DFT results

CuAlSTe [P1] / B1WC (remark: doubtful: it includes the strain energy of another functional's geometry) / relative energy vs. I212121 ordering: 45.08 meV/atom